Calculated properties

Mg2CdSeS2 (Cmc21) by r2SCAN+rVV10 => phonon free energy at 50 K 38 meV per atom, phonon free energy at 100 K 34 meV per atom, phonon free energy at 200 K 16 meV per atom, phonon free energy at 298 K -11 meV per atom, phonon free energy at 600 K -137 meV per atom, phonon free energy at 1000 K -363 meV per atom
Ba2FeScO6 (Fm-3m) by r2SCAN+U => phonon free energy at 50 K 56 meV per atom, phonon free energy at 100 K 55 meV per atom, phonon free energy at 200 K 45 meV per atom, phonon free energy at 298 K 27 meV per atom, phonon free energy at 600 K -66 meV per atom, phonon free energy at 1000 K -246 meV per atom
YScSe3 (Pnma) by r²SCAN => phonon free energy at 50 K 27 meV per atom, phonon free energy at 100 K 22 meV per atom, phonon free energy at 200 K 0.0 meV per atom, phonon free energy at 298 K -32 meV per atom, phonon free energy at 600 K -177 meV per atom, phonon free energy at 1000 K -427 meV per atom
ZnC2O4·4H2O (P3121) by r2SCAN+rVV10 => phonon free energy at 50 K 187 meV per atom, phonon free energy at 100 K 185 meV per atom, phonon free energy at 200 K 177 meV per atom, phonon free energy at 298 K 164 meV per atom, phonon free energy at 600 K 101 meV per atom, phonon free energy at 1000 K -25 meV per atom
NiMnS4 (C2/m) by r2SCAN+rVV10 => phonon free energy at 50 K 46 meV per atom, phonon free energy at 100 K 44 meV per atom, phonon free energy at 200 K 33 meV per atom, phonon free energy at 298 K 12 meV per atom, phonon free energy at 600 K -91 meV per atom, phonon free energy at 1000 K -287 meV per atom
Fe3(O2)4(PO4)2 (C2/m) by r2SCAN+U => phonon free energy at 50 K 79 meV per atom, phonon free energy at 100 K 77 meV per atom, phonon free energy at 200 K 68 meV per atom, phonon free energy at 298 K 51 meV per atom, phonon free energy at 600 K -35 meV per atom, phonon free energy at 1000 K -202 meV per atom
Ba5Ir2O9 (P321) by r²SCAN => phonon free energy at 50 K 49 meV per atom, phonon free energy at 100 K 46 meV per atom, phonon free energy at 200 K 31 meV per atom, phonon free energy at 298 K 8 meV per atom, phonon free energy at 600 K -104 meV per atom, phonon free energy at 1000 K -310 meV per atom
Ca3VN3 (Cmcm) by r²SCAN => phonon free energy at 50 K 60 meV per atom, phonon free energy at 100 K 58 meV per atom, phonon free energy at 200 K 49 meV per atom, phonon free energy at 298 K 32 meV per atom, phonon free energy at 600 K -60 meV per atom, phonon free energy at 1000 K -237 meV per atom
AlSe (P63/mmc) by r2SCAN+rVV10 => phonon free energy at 50 K 40 meV per atom, phonon free energy at 100 K 36 meV per atom, phonon free energy at 200 K 19 meV per atom, phonon free energy at 298 K -8 meV per atom, phonon free energy at 600 K -131 meV per atom, phonon free energy at 1000 K -353 meV per atom
Cu2Ti3O8 (C2/m) by r²SCAN => phonon free energy at 50 K 68 meV per atom, phonon free energy at 100 K 67 meV per atom, phonon free energy at 200 K 59 meV per atom, phonon free energy at 298 K 43 meV per atom, phonon free energy at 600 K -40 meV per atom, phonon free energy at 1000 K -204 meV per atom
TiSn2O4 (P42/mbc) by r²SCAN => phonon free energy at 50 K 56 meV per atom, phonon free energy at 100 K 54 meV per atom, phonon free energy at 200 K 41 meV per atom, phonon free energy at 298 K 20 meV per atom, phonon free energy at 600 K -81 meV per atom, phonon free energy at 1000 K -272 meV per atom
Ca2Fe2O7 (Imma) by r2SCAN+U => phonon free energy at 50 K 64 meV per atom, phonon free energy at 100 K 63 meV per atom, phonon free energy at 200 K 55 meV per atom, phonon free energy at 298 K 40 meV per atom, phonon free energy at 600 K -44 meV per atom, phonon free energy at 1000 K -211 meV per atom
B2 ScRh (Pm-3m) by r²SCAN => phonon free energy at 50 K 33 meV per atom, phonon free energy at 100 K 30 meV per atom, phonon free energy at 200 K 13 meV per atom, phonon free energy at 298 K -14 meV per atom, phonon free energy at 600 K -140 meV per atom, phonon free energy at 1000 K -368 meV per atom
PbCu(SO4)(OH)2 (P21/m) by r2SCAN+rVV10 => phonon free energy at 50 K 120 meV per atom, phonon free energy at 100 K 118 meV per atom, phonon free energy at 200 K 108 meV per atom, phonon free energy at 298 K 91 meV per atom, phonon free energy at 600 K 11 meV per atom, phonon free energy at 1000 K -143 meV per atom
Mg3Si9B36C (R3m) by r²SCAN => phonon free energy at 50 K 113 meV per atom, phonon free energy at 100 K 113 meV per atom, phonon free energy at 200 K 109 meV per atom, phonon free energy at 298 K 102 meV per atom, phonon free energy at 600 K 53 meV per atom, phonon free energy at 1000 K -61 meV per atom
Ge2SiSe4 (P21/c) by r2SCAN+rVV10 => phonon free energy at 50 K 29 meV per atom, phonon free energy at 100 K 24 meV per atom, phonon free energy at 200 K 0.0 meV per atom, phonon free energy at 298 K -34 meV per atom, phonon free energy at 600 K -182 meV per atom, phonon free energy at 1000 K -436 meV per atom
NiRhF6 (R-3) by r2SCAN+U => phonon free energy at 50 K 57 meV per atom, phonon free energy at 100 K 56 meV per atom, phonon free energy at 200 K 45 meV per atom, phonon free energy at 298 K 27 meV per atom, phonon free energy at 600 K -68 meV per atom, phonon free energy at 1000 K -249 meV per atom
Ca2InN (Cmcm) by r²SCAN => phonon free energy at 50 K 39 meV per atom, phonon free energy at 100 K 35 meV per atom, phonon free energy at 200 K 17 meV per atom, phonon free energy at 298 K -11 meV per atom, phonon free energy at 600 K -137 meV per atom, phonon free energy at 1000 K -362 meV per atom
CsKCa2Sb2 (P4mm) by r2SCAN+rVV10 => phonon free energy at 50 K 18 meV per atom, phonon free energy at 100 K 10 meV per atom, phonon free energy at 200 K -21 meV per atom, phonon free energy at 298 K -64 meV per atom, phonon free energy at 600 K -238 meV per atom, phonon free energy at 1000 K -529 meV per atom
Ta6S (P-1) by r²SCAN => phonon free energy at 50 K 29 meV per atom, phonon free energy at 100 K 25 meV per atom, phonon free energy at 200 K 5 meV per atom, phonon free energy at 298 K -27 meV per atom, phonon free energy at 600 K -166 meV per atom, phonon free energy at 1000 K -410 meV per atom
BaZn2Sn2 (P4/nmm) by r²SCAN => phonon free energy at 50 K 18 meV per atom, phonon free energy at 100 K 11 meV per atom, phonon free energy at 200 K -18 meV per atom, phonon free energy at 298 K -59 meV per atom, phonon free energy at 600 K -228 meV per atom, phonon free energy at 1000 K -512 meV per atom
ZnSnO2 (C2/m) by r²SCAN => phonon free energy at 50 K 50 meV per atom, phonon free energy at 100 K 47 meV per atom, phonon free energy at 200 K 32 meV per atom, phonon free energy at 298 K 8 meV per atom, phonon free energy at 600 K -103 meV per atom, phonon free energy at 1000 K -307 meV per atom
In3O3(PO4) (R3m) by r²SCAN => phonon free energy at 50 K 74 meV per atom, phonon free energy at 100 K 72 meV per atom, phonon free energy at 200 K 60 meV per atom, phonon free energy at 298 K 41 meV per atom, phonon free energy at 600 K -51 meV per atom, phonon free energy at 1000 K -227 meV per atom
Ca2ZnSnO5 (Cmc21) by r²SCAN => phonon free energy at 50 K 60 meV per atom, phonon free energy at 100 K 58 meV per atom, phonon free energy at 200 K 49 meV per atom, phonon free energy at 298 K 32 meV per atom, phonon free energy at 600 K -58 meV per atom, phonon free energy at 1000 K -234 meV per atom